transition-state theory on optB88-vdW//r2SCAN+rVV10 predicts that the reaction [C6H5FN]* + MoCl5 → Cl* + [C6H5FN]MoCl4 at a full inhibitor layer of FC6H4NH2 (bound by FC6H4NH2 + OH* → C6H5NF* + H2O; 3.6 per nm²), less one molecule per cell, on a-Al₂O₃ with a surface OH coverage of 7.2 per nm² (surface cell area 1.11 nm², p = 10 Pa) (remark: not checked against measurements; from a constrained structure, not a true saddle; one patch of a glass that a learned potential made; the products lie above the transition state; the separated products may be too high; the slab has a lower form; with estimated vibrations) has a log10 of the net turnover frequency in s⁻¹ at 250 °C, neglecting competing reactions of -0.4, a log10 of the net turnover frequency in s⁻¹ at 400 °C, neglecting competing reactions of -0.8 and a log10 of the net turnover frequency in s⁻¹ at 550 °C, neglecting competing reactions of -1.0. transition-state theory on HSE06-D3(BJ)//r2SCAN+rVV10 predicts that the reaction Ru(tmm)(CO)3 → RuC7H6O3* (in which the surface's O-H bond parts; Ru(tmm)(CO)3 = tricarbonyl(trimethylenemethane)ruthenium) at a full inhibitor layer of butanethiol (bound by BuSH + OH* → C4H9S* + H2O; 5.8 per nm²), less one molecule per cell, on hexagonal La₂O₃(0001) surface with a hydroxyl density of 10.0 OH/nm² (surface cell area 1.20 nm², p = 10 Pa) (remark: not checked against measurements; a higher saddle may lie on the way; an unconfirmed saddle; other bonds change too; the product can fall back, so it assumes a further step that takes 1 s; the slab has a lower form; the surface has many forms, and lower ones may exist; with estimated vibrations) has a log10 of the net turnover frequency in s⁻¹ at 150 °C, neglecting competing reactions of -34.3, a log10 of the net turnover frequency in s⁻¹ at 250 °C, neglecting competing reactions of -30.7 and a log10 of the net turnover frequency in s⁻¹ at 350 °C, neglecting competing reactions of -28.2. transition-state theory on optB88-vdW//r2SCAN+rVV10 predicts that the reaction 2 C8H17S* → C16H34S* + S* at a full inhibitor layer of 1-octanethiol (bound by OctSH → C8H17S* + ½ H2; 5.6 per nm²) on bare TiN(100) surface (A = 1.78 nm² per cell) (remark: r2SCAN+rVV10 missed its lab check on layers' densities and losses; a higher saddle may lie on the way; other bonds change too; the product can fall back, so it assumes a further step that takes 1 s; the products may lie far above their lowest places; with estimated vibrations) has a log10 of the net turnover frequency in s⁻¹ at 150 °C, neglecting competing reactions of -8.4, a log10 of the net turnover frequency in s⁻¹ at 250 °C, neglecting competing reactions of -6.7, a log10 of the net turnover frequency in s⁻¹ at 350 °C, neglecting competing reactions of -5.6 and a log10 of the net turnover frequency in s⁻¹ at 450 °C, neglecting competing reactions of -4.9. transition-state theory on r2SCAN+rVV10 predicts that the reaction SiMe2Cl2 → SiMe2Cl* + Cl* (SiMe2Cl2 = dichlorodimethylsilane) on clean Cu(111) surface (surface cell area 0.88 nm², p = 10 Pa) (remark: this method missed its lab check on sticking probabilities; the product can fall back, so it assumes a further step that takes 1 s) has a log10 of the net turnover frequency in s⁻¹ at 150 °C, neglecting competing reactions of -4.4, a log10 of the net turnover frequency in s⁻¹ at 250 °C, neglecting competing reactions of -3.5, a log10 of the net turnover frequency in s⁻¹ at 350 °C, neglecting competing reactions of -3.4 and a log10 of the net turnover frequency in s⁻¹ at 450 °C, neglecting competing reactions of -4.4.